Computed values

We ran RPBE ΔSCF on r2SCAN+rVV10 geometries on a surface W atom (bonded to 10 W, and to Ga of the adsorbate; level with the adsorbate-free surface's top heavy atom) beside intact adsorbed GaMe3 on pristine tungsten (110) substrate (areal coverage of 0.88 per square nanometer) (remark: its lab check passed, but had no case like this; at best metastable, as a reacted form is lower) and found that its W 4f7/2 binding energy (referenced to the Fermi level, calibrated to one measured line) is 31.10 eV and its XPS chemical shift of W 4f7/2 from the substrate component is -0.30 eV.